{"compound": "hydroxylated monoclinic HfO2(-111), with 2.3 terminal OH, 2.3 bridging OH and 2.3 H2O per nm²", "system": "one impact of a neutral 25 eV Ar atom, incident along the surface normal, on a trajectory passing 1.16 Å from the H atom 0.2 Å above the top and 1.18 Å from the O atom 0.3 Å below the top, substrate at 0 K", "method": "r2SCAN molecular dynamics", "remark": "not checked against measurements; a longer run might end differently; one trajectory, not a mean", "number of slab bonds that remain broken": 0.00}
{"compound": "reconstructed β-Si3N4(0001) without any termination", "system": "one impact of a neutral 25 eV Ar atom, perpendicular impact, aimed 0.67 Å laterally from a N atom lying 0.5 Å beneath the top and 1.64 Å from a Si atom 0.9 Å beneath the top, 0 K slab", "method": "r2SCAN molecular dynamics", "remark": "not checked against measurements; one trajectory, not a mean", "number of slab bonds that remain broken": 0.00}
{"compound": "Si(100)-2×1 fully covered by Br-Si-Si-Br dimers", "system": "one impact of a neutral 75 eV Ar atom, θin = 0°, aimed 0.1 Å from the topmost atom, here Br, along a line 0.10 Å from Br 2.1 Å above the top and 0.70 Å from Si in the top level, surface at 0 K", "method": "r2SCAN molecular dynamics", "remark": "not checked against measurements; the slab is thin for this impact; not converged with the k-mesh; one trajectory, not a mean", "number of unrestored bonds in the slab between the remaining atoms, after relaxing": 20, "number of new slab bonds among the atoms that stay, after relaxing": 24}
{"compound": "bare Si0.5Ge0.5(100), with buckled dimers (p(2×2))", "system": "one impact of a neutral 15 eV Ar atom, incident along the normal, aimed at a point 0.1 Å from the middle of the widest gap between the top atoms, on a line that passes 0.51 Å from Ge 2.9 Å below the top and 1.52 Å from Ge 4.3 Å below the top, slab at 0 K", "method": "r2SCAN molecular dynamics", "remark": "not checked against measurements; one trajectory, not a mean", "number of slab bonds that remain broken": 0.00}